{"formula": "rubidium hexafluorobromate(V) (RbBrF6)", "sg": "R-3m, #166", "xc": "TPSSh", "computed energy gap [eV]": 4.99}
{"formula": "CuAgN2C2O2", "sg": "C2/m", "xc": "LDA+U", "computed energy gap [eV]": 1.95}